compound; space group; system; method; density of electronic states g(E) within roughly 0.4 eV on either side of the Fermi level [states/eV per atom]; spin polarization near EF [%]; total spin moment per cell [μB]; max. atomic spin moment ms [μB]
MnFe3Pt4Ni8; Pmm2; Au dopant on a Pt site (site 2 of 4), Au doping level: 25%; WC; 0.857; -45.89; 18.81; 3.297